Relaxed structures from a DFT study of these cases:
- an In vacancy with added 2 H near the interface of amorphous HfO2 on amorphous In2O3
- an In vacancy near the interface of amorphous HfO2 on amorphous In2O3

They can include metastable forms and reference structures, such as a clean host or a free molecule. Learned potentials proposed many of the starting structures, and made any amorphous part.

A periodic cell (H2Hf40In51O158, charge +1), relaxed in r2SCAN:
251
Lattice="11 0 0 0 11 0 0 0 26.2338" pbc="T T T"
O 10.879 9.508 -0.002
Hf 7.713 8.158 0.196
O 5.841 9.501 0.234
Hf 5.528 5.53 0.269
O 9.517 7.179 0.263
O 10.948 4.577 0.391
O 3.838 6.492 0.507
In 9.82 0.249 0.64
O 1.048 0.852 0.564
In 1.766 5.692 0.576
O 7.717 0.89 0.734
O 2.685 3.699 0.981
O 2.772 9.696 1.128
In 5.705 0.383 1.369
In 0.728 2.921 1.404
In 4.318 8.328 1.385
O 3.752 1.301 1.579
O 6.452 7.23 1.599
O 8.656 9.379 1.637
O 9.876 2.009 1.901
In 10.708 8.358 1.886
In 7.901 2.899 2.021
O 5.547 4.65 2.051
O 1.471 7.248 2.064
In 2.097 0.178 2.46
O 6.077 2.054 2.62
In 4.175 3.103 2.671
O 0.95 4.755 2.887
O 0.18 10.196 3.067
O 8.17 4.728 3.155
O 5.581 10.191 3.182
O 1.316 1.976 3.294
In 7.462 9.257 3.289
In 6.327 6.039 3.423
O 4.277 7.477 3.37
In 10.116 5.392 3.611
In 2.351 6.45 3.744
O 9.943 7.489 3.693
In 10.245 1.482 3.943
O 8.211 2.018 4.069
O 3.467 4.54 4.139
O 7.058 7.664 4.462
O 2.653 10.588 4.495
In 6.308 0.986 4.574
O 4.328 2.031 4.622
In 1.543 3.621 4.647
O 10.366 3.488 4.835
In 4.22 9.065 4.807
O 7.875 10.461 4.926
In 0.768 9.618 5.047
O 2.227 8.065 5.199
In 8.165 3.745 5.324
O 6.327 5.088 5.374
O 1.259 5.616 5.527
In 8.841 7.62 5.572
O 10.695 0.515 5.713
O 9.186 5.601 5.717
In 4.748 3.735 5.803
In 3.202 0.881 6.131
O 5.077 10.69 6.087
O 6.691 2.473 6.205
O 1.85 2.572 6.413
O 10.275 8.922 6.438
O 4.579 7.952 6.629
In 8.965 10.624 6.664
In 2.619 6.741 6.909
In 10.773 4.998 6.952
In 5.967 6.359 7.142
O 4.138 5.224 7.206
O 7.499 7.957 7.186
O 4.222 2.342 7.434
In 0.336 1.662 7.56
O 1.877 10.889 7.599
O 9.848 3.236 7.686
In 5.676 9.431 7.82
In 6.063 1.516 7.944
O 1.548 5.002 8.137
O 7.388 10.837 8.067
O 1.434 7.696 8.279
O 10.106 0.186 8.409
In 2.943 3.575 8.546
O 7.253 5.282 8.608
O 9.909 6.058 8.633
In 0.359 9.398 8.551
In 8.241 7.282 9.041
O 4.753 10.993 8.998
O 5.855 7.697 9.07
O 1.521 2.089 9.364
In 9.115 4.084 9.502
In 2.711 0.285 9.615
O 9.533 8.913 9.619
O 6.636 2.355 9.732
In 0.913 6.198 9.722
H 5.384 7.475 9.893
In 8.644 0.067 9.991
O 4.157 4.003 10.102
In 6.12 4.442 10.174
O 1.438 9.833 10.39
O 9.388 2.085 10.637
O 10.808 4.601 10.655
O 2.715 6.753 10.824
In 5.571 0.892 10.925
H 7.17 8.596 11.028
O 6.843 10.202 11.001
O 7.711 7.743 11.132
In 0.445 2.667 11.2
O 3.593 0.943 11.416
O 7.936 4.572 11.361
O 5.556 5.997 11.521
O 0.213 7.132 11.465
In 1.948 8.396 11.829
In 9.664 8.438 11.769
O 2.084 3.779 11.867
In 3.632 5.197 11.867
O 9.216 10.469 11.982
O 6.734 1.46 12.546
In 8.319 2.804 12.494
In 7.244 6.272 12.668
In 10.777 5.502 12.757
O 0.916 1.391 12.908
In 3.038 2.269 12.983
O 10.242 3.585 13.071
O 4.616 3.652 13.17
In 7.352 10.554 13.154
O 9.185 6.918 13.316
O 0.297 8.999 13.294
O 3.256 8.936 13.371
In 10.461 10.905 13.561
O 6.238 8.72 13.791
O 3.52 6.148 13.905
O 9.201 1.523 14.072
O 7.32 3.622 14.374
O 1.611 3.796 14.414
O 3.668 0.953 14.539
O 6.149 6.188 14.515
O 0.56 6.299 14.621
Hf 4.408 7.84 14.617
O 8.962 9.504 14.589
Hf 0.16 2.554 14.68
In 2.293 10.344 14.653
Hf 5.405 4.163 14.881
O 6.939 0.339 15.134
Hf 10.44 7.981 15.086
O 0.582 0.442 15.309
O 6.469 8.59 15.265
Hf 2.273 5.423 15.406
Hf 7.983 2.156 15.674
O 1.24 8.759 15.682
O 9.724 3.502 15.785
O 3.619 3.884 15.963
O 3.888 9.63 15.995
O 9.065 6.366 16.118
Hf 4.923 0.577 16.154
O 5.897 2.519 16.27
O 3.441 7.077 16.274
Hf 7.125 6.741 16.367
Hf 8.109 10.018 16.45
O 9.209 0.722 16.652
O 0.94 2.434 16.686
O 5.765 5.259 16.739
O 9.86 8.89 16.909
Hf 9.374 4.681 17.321
O 1.737 5.032 17.348
Hf 2.4 8.509 17.317
Hf 0.162 0.775 17.462
O 7.213 8.372 17.454
O 6.297 10.803 17.458
O 3.588 1.052 17.56
Hf 2.616 3.121 17.631
O 8.051 3.154 17.57
O 1.341 10.23 18.037
Hf 6.277 3.92 18.069
O 0.838 7.419 18.08
O 7.66 5.613 18.246
O 4.452 3.293 18.58
O 10.624 4.451 18.8
O 8.552 10.143 18.79
Hf 10.249 8.608 18.938
O 10.075 1.55 19.048
O 1.52 1.617 19.004
O 3.283 9.011 19.141
Hf 6.559 9.677 19.079
Hf 1.279 5.787 19.316
Hf 2.942 0.119 19.396
O 5.862 7.87 19.506
O 2.162 3.864 19.608
O 3.219 6.215 19.587
O 9.059 7.287 19.794
O 4.989 10.763 19.883
Hf 0.248 2.915 20.13
O 6.146 4.468 20.094
Hf 7.17 6.413 20.206
Hf 8.958 0.537 20.41
O 10.553 9.986 20.367
Hf 4.111 3.644 20.529
Hf 4.052 7.635 20.545
O 7.23 1.794 20.572
O 0.49 7.508 20.552
O 3.665 1.683 20.815
O 7.209 10.241 21.022
O 0.33 4.94 21.157
O 2.003 10.697 21.23
O 9.596 2.473 21.337
O 8.476 5.14 21.251
Hf 5.653 0.774 21.528
O 5.49 6.594 21.544
Hf 7.495 3.48 21.81
Hf 9.924 6.548 21.819
Hf 0.896 9.103 21.799
O 1.11 2.469 21.98
O 3.216 4.708 21.975
O 7.833 7.576 21.961
O 5.404 2.844 22.135
O 2.795 8.029 22.069
O 9.292 0.139 22.38
O 10.026 8.53 22.643
O 4.284 10.916 22.722
Hf 2.507 1.066 22.81
Hf 8.047 9.555 22.867
Hf 1.335 4.453 22.994
O 6.506 4.761 23.199
O 0.658 6.482 23.162
Hf 10.248 1.776 23.275
Hf 6.537 6.78 23.375
O 6.798 0.306 23.508
O 8.233 2.775 23.507
Hf 4.473 4.39 23.598
O 6.168 8.814 23.611
O 0.828 0.568 23.778
O 3.021 2.818 23.804
O 9.214 6.277 23.865
O 1.181 9.023 23.855
O 10.772 3.655 23.977
O 4.615 6.409 24.033
Hf 2.651 7.297 24.048
O 2.506 5.225 24.484
Hf 5.046 10.3 24.527
Hf 10.471 7.873 24.688
O 8.58 9.014 24.781
O 3.148 0.432 24.855
O 3.54 8.911 24.941
O 9.38 1.123 25.021
Hf 7.445 1.763 25.09
In 9.389 4.721 25.276
O 6.93 6.546 25.413
O 4.974 3.885 25.501
O 5.487 1.141 25.558
O 1.259 7.333 25.597
Hf 1.789 10.112 25.568
In 3.536 2.258 25.864
O 7.844 3.591 26.173

A periodic cell (H2Hf40In51O158, charge +1), relaxed in r2SCAN:
251
Lattice="11 0 0 0 11 0 0 0 26.2338" pbc="T T T"
O 10.889 9.521 0.019
Hf 7.709 8.184 0.242
O 5.844 9.517 0.24
Hf 5.474 5.573 0.286
O 9.519 7.209 0.303
O 10.957 4.588 0.393
O 1.07 0.876 0.548
In 9.831 0.26 0.644
O 3.796 6.546 0.55
O 7.738 0.875 0.727
In 1.729 5.744 0.721
O 2.702 3.727 0.987
O 2.795 9.739 1.127
In 5.734 0.396 1.377
In 0.747 2.929 1.372
In 4.327 8.366 1.459
O 3.782 1.327 1.583
O 6.436 7.297 1.672
O 8.644 9.381 1.698
O 9.889 2.026 1.88
In 10.677 8.403 1.94
In 7.931 2.944 2.03
O 5.55 4.695 2.064
O 1.472 7.368 2.133
In 2.121 0.214 2.461
O 6.105 2.086 2.609
In 4.189 3.137 2.673
O 0.992 4.86 2.865
O 8.24 4.818 2.993
O 0.165 10.283 3.062
O 5.599 10.217 3.205
O 1.352 2.029 3.267
In 6.475 6.002 3.442
O 4.235 7.564 3.433
In 7.455 9.218 3.364
In 10.124 5.432 3.624
In 2.346 6.531 3.814
O 9.984 7.551 3.794
In 10.273 1.504 3.91
O 8.24 2.087 4.087
O 3.489 4.574 4.155
O 2.635 10.629 4.5
In 6.319 1.019 4.551
O 4.335 2.052 4.619
In 1.57 3.675 4.627
O 7.119 7.628 4.565
O 10.425 3.514 4.763
In 4.2 9.121 4.873
O 7.854 10.509 4.937
In 0.736 9.651 5.032
O 2.198 8.133 5.294
O 6.391 5.056 5.397
In 8.281 3.647 5.528
O 1.281 5.648 5.554
O 10.684 0.55 5.694
O 9.193 5.564 5.682
In 8.896 7.589 5.729
In 4.771 3.767 5.797
In 3.176 0.93 6.127
O 6.678 2.436 6.21
O 5.042 10.729 6.167
O 1.812 2.63 6.422
O 10.284 8.993 6.477
O 4.592 7.966 6.644
In 8.943 10.671 6.668
In 10.771 4.986 6.977
In 2.618 6.796 6.982
In 5.983 6.391 7.112
O 4.165 5.245 7.241
O 7.472 7.94 7.329
O 4.198 2.393 7.426
In 0.307 1.675 7.528
O 9.61 3.203 7.453
O 1.853 10.972 7.614
In 5.999 1.454 7.891
In 5.635 9.419 7.94
O 1.563 5.064 8.135
O 7.354 10.817 8.076
O 10.146 6.529 8.236
O 10.081 0.227 8.396
In 2.945 3.635 8.521
O 1.653 7.785 8.5
In 0.365 9.38 8.543
O 7.245 5.298 8.601
O 4.702 0.094 9.039
In 8.401 7.188 9.079
O 5.38 7.74 9.193
O 1.462 2.218 9.366
In 8.664 3.618 9.382
In 2.66 0.417 9.617
O 6.636 2.553 9.566
In 0.763 6.138 9.71
O 9.579 8.966 9.66
In 8.628 10.938 9.997
O 10.388 4.502 10.087
H 5.815 7.773 10.063
O 4.032 4.041 10.205
In 5.975 4.649 10.165
H 3.692 7.358 10.266
O 1.379 10.005 10.405
O 9.283 1.954 10.679
O 2.953 7.06 10.832
In 5.563 1.091 10.892
O 6.766 10.384 10.941
O 7.871 7.434 11.048
In 0.307 2.905 11.103
O 3.563 1.173 11.38
O 7.729 4.461 11.381
O 0.304 7.175 11.442
O 1.557 4.686 11.594
O 5.475 6.049 11.638
In 9.594 8.355 11.78
In 1.894 8.596 11.811
In 3.553 5.272 11.943
O 9.122 10.382 12.045
In 8.275 2.811 12.51
O 6.624 1.536 12.612
In 7.309 6.219 12.635
O 0.904 1.571 12.771
In 0 5.573 12.858
O 10.214 3.69 12.962
In 2.98 2.218 13.091
In 7.23 10.565 13.069
O 4.442 3.675 13.188
O 0.349 9.055 13.302
O 9.298 6.918 13.4
O 3.27 8.968 13.365
In 10.438 10.93 13.503
O 6.247 8.716 13.783
O 3.494 6.19 13.923
O 9.243 1.586 14.047
O 1.663 3.817 14.238
O 7.306 3.624 14.388
O 6.168 6.176 14.503
O 3.665 0.895 14.558
Hf 0.144 2.618 14.613
Hf 4.417 7.87 14.606
O 9.014 9.493 14.631
In 2.273 10.301 14.694
O 0.596 6.287 14.766
Hf 5.405 4.159 14.869
O 6.972 0.336 15.108
Hf 10.422 7.985 15.127
O 0.595 0.514 15.198
O 6.481 8.594 15.256
Hf 2.321 5.417 15.455
Hf 7.99 2.149 15.668
O 1.233 8.772 15.723
O 9.735 3.544 15.754
O 3.606 3.844 15.944
O 3.908 9.606 16.009
O 9.058 6.381 16.142
Hf 4.941 0.565 16.168
O 5.901 2.509 16.26
O 3.447 7.07 16.279
Hf 7.113 6.736 16.36
Hf 8.13 10.011 16.44
O 9.236 0.728 16.628
O 0.97 2.464 16.613
O 5.758 5.229 16.714
O 9.863 8.878 16.946
Hf 9.374 4.692 17.322
Hf 2.408 8.499 17.345
Hf 0.186 0.81 17.424
O 1.784 5.032 17.381
O 7.203 8.373 17.444
O 6.321 10.81 17.453
O 3.616 1.052 17.566
O 8.064 3.15 17.553
Hf 2.624 3.108 17.658
O 1.375 10.268 17.998
Hf 6.289 3.916 18.072
O 0.847 7.423 18.114
O 7.645 5.607 18.244
O 4.46 3.307 18.579
O 10.64 4.45 18.786
O 8.559 10.144 18.791
O 10.105 1.537 19.032
O 1.538 1.643 18.963
Hf 10.245 8.602 18.967
Hf 6.569 9.672 19.078
O 3.275 9.016 19.166
Hf 1.291 5.79 19.35
Hf 2.953 0.117 19.403
O 5.864 7.87 19.521
O 2.176 3.865 19.629
O 3.224 6.239 19.609
O 9.048 7.284 19.801
O 5.001 10.759 19.879
Hf 0.258 2.918 20.133
O 6.152 4.47 20.099
Hf 7.165 6.413 20.234
Hf 8.971 0.534 20.405
O 10.564 9.987 20.379
Hf 4.129 3.637 20.543
O 7.24 1.791 20.565
O 0.484 7.51 20.586
Hf 4.062 7.644 20.587
O 3.671 1.677 20.814
O 7.221 10.232 21.021
O 0.337 4.94 21.157
O 2.009 10.694 21.227
O 9.611 2.466 21.323
O 8.485 5.136 21.261
Hf 5.672 0.762 21.536
O 5.499 6.604 21.581
Hf 7.502 3.474 21.815
Hf 9.921 6.551 21.848
Hf 0.9 9.108 21.832
O 1.123 2.467 21.977
O 3.235 4.706 21.971
O 7.844 7.57 21.979
O 5.419 2.834 22.136
O 2.788 8.017 22.104
O 9.296 0.139 22.376
O 10.028 8.534 22.671
O 4.292 10.907 22.719
Hf 2.527 1.07 22.812
Hf 8.051 9.557 22.881
Hf 1.346 4.455 23.001
O 6.517 4.761 23.207
O 0.628 6.461 23.192
Hf 10.261 1.767 23.27
Hf 6.577 6.773 23.425
O 6.803 0.3 23.496
O 8.249 2.759 23.496
Hf 4.477 4.407 23.613
O 6.173 8.81 23.618
O 0.842 0.547 23.758
O 3.034 2.822 23.806
O 9.172 6.285 23.893
O 1.177 9.003 23.892
O 10.782 3.646 23.977
O 4.649 6.413 24.098
Hf 2.654 7.293 24.099
O 2.538 5.227 24.454
Hf 5.053 10.298 24.537
Hf 10.466 7.875 24.73
O 8.571 9.018 24.805
O 3.161 0.447 24.852
O 3.541 8.925 24.95
O 9.401 1.112 25.011
Hf 7.465 1.76 25.097
In 9.401 4.71 25.279
O 4.979 3.909 25.52
O 6.925 6.56 25.478
O 5.504 1.149 25.555
O 1.248 7.298 25.627
Hf 1.801 10.134 25.578
In 3.555 2.272 25.872
O 7.875 3.559 26.156

A periodic cell (H2Hf40In51O158, charge +2, net moment 1 μB), relaxed in r2SCAN:
251
Lattice="11 0 0 0 11 0 0 0 26.2338" pbc="T T T"
O 10.874 9.475 0.021
Hf 7.705 8.137 0.192
Hf 5.544 5.489 0.3
O 9.511 7.162 0.294
O 5.842 9.484 0.254
O 10.951 4.531 0.439
In 1.815 5.598 0.492
In 9.783 0.197 0.615
O 1.065 0.787 0.558
O 3.85 6.442 0.576
O 7.718 0.862 0.719
O 2.688 3.634 0.985
O 2.701 9.565 1.202
In 0.731 2.802 1.277
In 5.74 0.357 1.381
In 4.367 8.305 1.395
O 3.778 1.244 1.589
O 6.463 7.223 1.642
O 8.629 9.361 1.663
O 9.88 1.949 1.873
In 10.637 8.368 1.896
In 7.93 2.904 2.039
O 5.578 4.606 2.081
O 1.439 7.181 2.079
In 2.117 0.158 2.468
O 6.116 2.022 2.634
In 4.193 3.058 2.681
O 1.067 5.052 2.865
O 8.254 4.777 3.018
O 0.189 10.198 3.066
O 1.365 2.043 3.223
O 5.577 10.176 3.212
In 7.432 9.2 3.317
In 6.48 5.952 3.426
O 4.268 7.528 3.394
In 10.135 5.399 3.616
O 10.005 7.504 3.734
In 2.461 6.468 3.832
In 10.285 1.465 3.899
O 8.261 2.068 4.113
O 3.51 4.519 4.154
O 7.117 7.597 4.502
O 2.637 10.606 4.512
In 6.343 0.99 4.575
O 4.348 2.019 4.634
In 1.59 3.646 4.641
O 10.465 3.503 4.651
In 4.227 9.104 4.835
O 7.88 10.463 4.902
In 0.761 9.602 5.044
O 2.239 8.08 5.241
O 6.44 5.025 5.392
In 8.323 3.639 5.539
O 1.32 5.593 5.59
In 8.902 7.57 5.614
O 10.692 0.506 5.683
O 9.291 5.553 5.743
In 4.816 3.726 5.807
In 3.191 0.894 6.142
O 5.066 10.707 6.145
O 6.7 2.423 6.229
O 1.816 2.584 6.418
O 10.301 8.916 6.461
O 4.617 7.953 6.627
In 8.957 10.598 6.649
In 2.668 6.753 6.965
In 10.839 4.98 7.073
In 6.021 6.358 7.098
O 4.21 5.217 7.217
O 7.564 7.885 7.223
O 4.214 2.351 7.436
O 9.649 3.182 7.413
In 0.317 1.63 7.528
O 1.864 10.935 7.625
In 6.019 1.43 7.908
In 5.649 9.405 7.9
O 7.367 10.783 8.04
O 1.633 5.036 8.169
O 10.086 0.176 8.386
O 1.534 7.713 8.362
In 2.974 3.572 8.555
O 7.277 5.24 8.618
O 10.119 6.279 8.595
In 0.37 9.362 8.57
O 4.705 0.019 9.025
In 8.28 7.203 9.08
O 5.844 7.647 9.075
In 8.659 3.606 9.35
O 1.458 2.17 9.367
In 2.651 0.357 9.649
O 6.664 2.471 9.604
O 9.553 8.895 9.633
O 10.424 4.527 9.947
In 1.099 6.129 9.854
H 5.338 7.469 9.891
In 8.648 10.933 9.991
O 4.04 4.027 10.225
In 5.999 4.556 10.218
O 1.379 9.923 10.417
O 9.327 1.976 10.633
O 2.876 6.987 10.799
In 5.583 0.901 10.893
O 6.816 10.193 10.858
H 7.173 8.503 10.997
In 0.319 2.868 11.106
O 7.753 7.689 11.102
O 3.593 1.135 11.367
O 7.782 4.512 11.384
O 0.26 7.111 11.468
O 1.547 4.606 11.565
O 5.519 6.081 11.552
In 9.697 8.391 11.797
In 1.965 8.5 11.842
In 3.573 5.364 11.933
O 9.133 10.395 12.02
O 6.719 1.369 12.532
In 8.248 2.802 12.502
In 7.233 6.333 12.706
O 0.94 1.567 12.772
O 10.208 3.664 12.89
In 10.982 5.548 12.887
In 3.008 2.253 13.057
In 7.228 10.397 13.133
O 4.455 3.718 13.159
O 9.247 6.911 13.335
O 6.123 8.596 13.346
O 0.307 9.039 13.285
O 3.266 9.036 13.386
In 10.419 10.929 13.521
O 3.559 6.234 13.931
O 9.252 1.594 14.038
O 1.632 3.873 14.225
O 7.254 3.536 14.339
O 6.201 6.125 14.545
O 3.672 0.957 14.563
Hf 0.152 2.627 14.605
Hf 4.529 7.97 14.593
O 8.941 9.478 14.601
In 2.278 10.35 14.686
O 0.587 6.318 14.759
Hf 5.399 4.169 14.877
O 6.932 0.321 15.121
Hf 10.412 8.001 15.126
O 0.584 0.525 15.194
Hf 2.352 5.477 15.439
O 6.398 8.514 15.535
Hf 7.983 2.125 15.664
O 9.721 3.567 15.704
O 1.215 8.801 15.696
O 3.589 3.866 15.925
O 3.886 9.658 16.008
O 9.042 6.405 16.142
Hf 4.935 0.572 16.172
O 5.9 2.51 16.294
O 3.452 7.106 16.284
Hf 7.088 6.762 16.428
Hf 8.071 9.969 16.453
O 9.205 0.701 16.614
O 0.944 2.472 16.607
O 5.755 5.219 16.748
O 9.877 8.934 16.925
Hf 9.377 4.699 17.292
Hf 2.397 8.515 17.306
Hf 0.153 0.81 17.416
O 1.782 5.052 17.368
O 8.079 3.151 17.527
O 6.294 10.756 17.469
O 3.609 1.073 17.576
Hf 2.606 3.126 17.639
O 7.388 8.332 17.641
O 1.363 10.291 17.987
Hf 6.293 3.893 18.077
O 0.825 7.44 18.097
O 7.66 5.58 18.277
O 4.437 3.336 18.574
O 10.632 4.458 18.776
O 8.563 10.191 18.822
Hf 10.217 8.611 18.949
O 10.084 1.551 19.033
O 1.515 1.654 18.957
Hf 6.581 9.665 19.11
O 3.24 9.011 19.154
Hf 1.273 5.802 19.322
Hf 2.932 0.125 19.377
O 5.835 7.867 19.522
O 2.15 3.872 19.628
O 3.214 6.202 19.628
O 9.071 7.267 19.841
O 4.974 10.748 19.887
Hf 0.241 2.927 20.12
O 6.142 4.459 20.11
Hf 7.162 6.407 20.21
Hf 8.963 0.546 20.411
O 10.563 9.982 20.373
Hf 4.097 3.666 20.528
O 7.223 1.793 20.571
O 0.494 7.509 20.577
Hf 4.038 7.647 20.552
O 3.666 1.694 20.802
O 7.199 10.242 21.049
O 0.31 4.94 21.166
O 2.001 10.707 21.225
O 9.597 2.474 21.332
O 8.458 5.143 21.278
Hf 5.635 0.776 21.511
O 5.48 6.588 21.558
Hf 7.482 3.478 21.817
Hf 9.919 6.547 21.824
Hf 0.891 9.111 21.807
O 1.107 2.472 21.982
O 3.205 4.702 22.008
O 7.825 7.576 21.986
O 5.395 2.844 22.145
O 2.797 8.044 22.092
O 9.292 0.133 22.385
O 10.028 8.523 22.664
O 4.287 10.919 22.733
Hf 2.499 1.057 22.807
Hf 8.048 9.551 22.881
Hf 1.325 4.446 22.995
O 6.502 4.748 23.229
O 0.668 6.471 23.183
Hf 10.252 1.768 23.265
Hf 6.513 6.771 23.375
O 6.805 0.291 23.537
O 8.238 2.769 23.509
Hf 4.476 4.364 23.609
O 6.171 8.801 23.645
O 0.823 0.549 23.759
O 3.033 2.789 23.822
O 9.23 6.263 23.898
O 1.179 9.001 23.88
O 10.785 3.637 24.009
O 4.593 6.39 24.043
Hf 2.65 7.282 24.046
O 2.486 5.2 24.523
Hf 5.046 10.291 24.527
Hf 10.473 7.848 24.699
O 8.593 9.008 24.805
O 3.139 0.385 24.879
O 9.391 1.127 25.023
O 3.547 8.877 24.976
Hf 7.448 1.749 25.082
In 9.39 4.693 25.293
O 6.91 6.536 25.432
O 4.971 3.868 25.523
O 5.487 1.125 25.569
O 1.27 7.316 25.636
Hf 1.801 10.05 25.591
In 3.568 2.212 25.862
O 7.839 3.577 26.184

A periodic cell (H2Hf40In51O158, charge +3), relaxed in r2SCAN:
251
Lattice="11 0 0 0 11 0 0 0 26.2338" pbc="T T T"
O 10.884 9.503 0.006
Hf 7.726 8.146 0.212
Hf 5.61 5.467 0.308
O 9.534 7.165 0.27
O 5.846 9.471 0.268
O 10.983 4.568 0.407
In 1.81 5.674 0.534
O 3.906 6.42 0.523
In 9.833 0.245 0.645
O 1.066 0.842 0.579
O 7.734 0.891 0.749
O 2.718 3.677 1.002
O 2.779 9.677 1.132
In 4.304 8.285 1.343
In 5.733 0.35 1.39
In 0.756 2.91 1.411
O 3.784 1.274 1.598
O 6.535 7.177 1.636
O 8.669 9.359 1.668
O 9.902 2.004 1.916
In 10.723 8.325 1.88
In 7.927 2.883 2.05
O 1.496 7.222 2.046
O 5.616 4.593 2.092
In 2.121 0.158 2.462
O 6.109 2.018 2.655
In 4.205 3.072 2.684
O 0.989 4.747 2.92
O 0.203 10.174 3.059
O 8.227 4.694 3.223
O 1.352 1.955 3.313
O 4.301 7.469 3.347
In 7.484 9.197 3.319
O 5.619 10.185 3.254
In 6.394 5.997 3.445
In 10.164 5.383 3.664
In 2.391 6.418 3.716
O 9.991 7.485 3.75
In 10.291 1.457 3.945
O 8.259 1.971 4.105
O 3.512 4.522 4.16
O 7.082 7.621 4.527
O 2.673 10.552 4.516
In 6.346 0.958 4.573
O 4.336 1.999 4.648
In 1.592 3.603 4.649
In 4.245 9.05 4.784
O 10.421 3.471 4.869
In 0.766 9.542 5.005
O 7.869 10.396 4.984
O 2.247 8.025 5.18
In 8.232 3.687 5.378
O 6.362 5.046 5.401
O 1.285 5.574 5.575
In 8.864 7.581 5.63
O 10.732 0.46 5.705
In 4.783 3.705 5.815
O 9.223 5.57 5.822
In 3.195 0.865 6.126
O 6.702 2.438 6.214
O 5.105 10.712 6.189
O 1.851 2.593 6.462
O 10.32 8.876 6.48
O 4.606 7.928 6.602
In 8.995 10.581 6.671
In 2.627 6.724 6.881
In 10.809 4.862 6.984
In 5.986 6.337 7.101
O 4.142 5.195 7.244
O 7.525 7.876 7.281
In 0.334 1.619 7.526
O 4.223 2.315 7.459
O 9.693 3.119 7.555
O 1.906 10.918 7.638
In 5.673 9.377 7.83
In 6.032 1.388 7.867
O 7.423 10.775 8.143
O 1.507 4.962 8.212
O 1.526 7.662 8.332
O 10.147 0.145 8.391
In 2.947 3.563 8.507
In 0.391 9.334 8.549
O 7.185 5.231 8.618
O 10.004 6.047 8.723
O 5.793 7.714 9.14
O 4.764 10.99 9.083
In 8.168 7.198 9.184
In 8.585 3.572 9.319
O 1.454 2.149 9.388
In 2.678 0.334 9.628
O 6.642 2.438 9.591
O 9.55 8.875 9.607
O 10.06 5.044 9.844
In 1.214 6.171 9.854
H 5.215 7.526 9.902
In 8.741 10.918 9.962
O 3.989 3.99 10.22
In 5.942 4.548 10.205
O 1.4 9.903 10.399
O 9.393 2.02 10.601
H 6.591 9.222 10.814
In 5.538 0.985 10.884
O 2.931 6.991 10.853
O 6.748 10.155 11.047
In 0.372 2.782 11.131
O 7.826 7.561 11.174
O 3.562 1.104 11.393
O 7.744 4.423 11.351
O 0.287 7.121 11.447
O 1.464 4.6 11.46
O 5.505 6.013 11.611
In 9.652 8.341 11.776
In 3.555 5.304 11.937
In 1.948 8.506 11.85
O 9.169 10.417 11.971
O 6.781 1.35 12.448
In 8.284 2.791 12.496
In 7.314 6.204 12.65
O 0.948 1.524 12.786
O 10.23 3.657 12.839
In 10.991 5.556 12.873
In 3.011 2.209 13.101
O 4.454 3.67 13.146
In 7.369 10.489 13.212
O 0.307 9.018 13.274
O 9.302 6.893 13.412
O 3.275 8.97 13.406
In 10.482 10.92 13.491
O 6.238 8.715 13.796
O 3.548 6.155 13.946
O 9.264 1.578 14.022
O 1.635 3.84 14.177
O 7.257 3.561 14.31
O 6.205 6.165 14.507
O 3.701 0.902 14.56
Hf 0.149 2.611 14.618
Hf 4.42 7.874 14.639
O 8.974 9.54 14.585
In 2.304 10.323 14.729
O 0.607 6.3 14.754
Hf 5.386 4.177 14.862
O 6.968 0.37 15.131
Hf 10.42 7.983 15.107
O 0.608 0.521 15.195
O 6.476 8.596 15.273
Hf 2.323 5.419 15.463
Hf 7.992 2.172 15.664
O 9.72 3.586 15.684
O 1.226 8.785 15.697
O 3.585 3.831 15.91
O 3.916 9.616 16.035
O 9.071 6.401 16.14
Hf 4.946 0.581 16.196
O 5.905 2.534 16.266
O 3.42 7.076 16.281
Hf 7.123 6.743 16.376
Hf 8.13 10.039 16.473
O 9.242 0.757 16.614
O 0.948 2.485 16.594
O 5.748 5.239 16.708
O 9.856 8.907 16.906
Hf 9.388 4.705 17.304
Hf 2.378 8.506 17.348
Hf 0.178 0.826 17.436
O 1.775 5.03 17.373
O 7.216 8.387 17.445
O 8.078 3.168 17.525
O 6.331 10.829 17.468
O 3.607 1.072 17.57
Hf 2.611 3.113 17.667
O 1.358 10.276 17.988
Hf 6.289 3.922 18.062
O 0.819 7.422 18.087
O 7.654 5.609 18.223
O 4.446 3.343 18.563
O 10.635 4.455 18.779
O 8.561 10.161 18.773
O 1.527 1.659 18.948
Hf 10.226 8.611 18.948
O 10.095 1.549 19.038
Hf 6.568 9.677 19.091
O 3.254 9.031 19.152
Hf 1.275 5.798 19.346
Hf 2.946 0.128 19.408
O 5.858 7.872 19.487
O 2.165 3.874 19.631
O 3.208 6.244 19.581
O 9.03 7.301 19.786
O 4.991 10.751 19.886
Hf 0.245 2.93 20.143
O 6.156 4.466 20.085
Hf 7.164 6.414 20.218
Hf 8.966 0.546 20.415
O 10.554 9.989 20.361
Hf 4.123 3.655 20.536
Hf 4.056 7.652 20.544
O 7.232 1.797 20.57
O 0.47 7.507 20.556
O 3.676 1.689 20.794
O 7.225 10.239 21.019
O 0.321 4.937 21.158
O 8.479 5.14 21.247
O 1.991 10.722 21.221
O 9.598 2.473 21.335
Hf 5.66 0.776 21.534
O 5.491 6.602 21.528
Hf 7.496 3.483 21.819
Hf 9.919 6.547 21.839
Hf 0.893 9.112 21.798
O 1.115 2.473 21.98
O 3.221 4.708 21.98
O 7.834 7.568 21.976
O 5.406 2.845 22.136
O 2.79 8.053 22.054
O 9.299 0.141 22.382
O 10.029 8.531 22.648
O 4.283 10.921 22.725
Hf 2.505 1.072 22.822
Hf 8.055 9.558 22.879
Hf 1.34 4.452 23.003
O 6.502 4.772 23.195
O 0.679 6.484 23.154
Hf 10.248 1.778 23.286
Hf 6.513 6.792 23.38
O 6.8 0.316 23.508
O 8.233 2.781 23.518
Hf 4.473 4.392 23.61
O 6.17 8.826 23.61
O 0.83 0.578 23.79
O 3.024 2.819 23.814
O 9.247 6.273 23.882
O 1.185 9.034 23.851
O 10.778 3.657 23.985
O 4.591 6.421 23.988
Hf 2.65 7.303 24.027
O 2.507 5.225 24.501
Hf 5.047 10.302 24.527
Hf 10.481 7.877 24.693
O 8.587 9.009 24.791
O 3.154 0.426 24.862
O 9.38 1.133 25.032
O 3.55 8.9 24.951
Hf 7.448 1.772 25.104
In 9.414 4.726 25.305
O 6.922 6.555 25.412
O 5.001 3.866 25.504
O 5.502 1.119 25.58
O 1.279 7.344 25.596
Hf 1.796 10.103 25.575
In 3.557 2.241 25.876
O 7.839 3.616 26.205
